Calculated properties

- LiNbPtCd [F-43m]: DFT (LDA) hole effective mass (harmonic mean over directions) 0.234 m₀, polycrystalline shear modulus in the Voigt-Reuss-Hill approximation 74.99 GPa, modulus of elasticity (Hill average) 196.9 GPa, C11 231.6 GPa, C12 147.5 GPa